DFT results

With r2SCAN ΔSCF on r2SCAN+rVV10 geometries, we obtain for a surface Zn atom (bonded to 2 F and O, and to F of the adsorbate; 1.1 Å below the adsorbate-free surface's top heavy atom) beside reacted WF6 (split into F5W (on O and Zn) and F (on Zn)) on wurtzite ZnO(10-10) fluorinated to 11.9 F/nm² (surface coverage 0.75 nm⁻²) (remark: its lab check passed, but had no case like this; the surface is metastable, as it has a lower form; other products may be lower) a Zn 2p3/2 binding energy shift relative to the substrate peak of 0.42 eV, an initial-state contribution to the Zn 2p3/2 core-level shift relative to the substrate peak of -0.48 eV and a core-hole screening contribution to the Zn 2p3/2 BE shift relative to the substrate signal of 0.90 eV.